{"compound": "gas-phase dissociation NMe2 → NMe + CH3", "system": "parent molecule: dimethylaminyl radical", "method": "ωB97M-V//ωB97X-D3(BJ)", "remark": "not checked against measurements", "bond dissociation energy at 0 K [eV]": 3.08}
{"compound": "gas-phase dissociation WO2(OiPr)2 → WO2(OiPr) + OiPr", "method": "ωB97M-V//ωB97X-D3(BJ)", "remark": "not checked against measurements", "bond dissociation energy at 0 K [eV]": 4.72}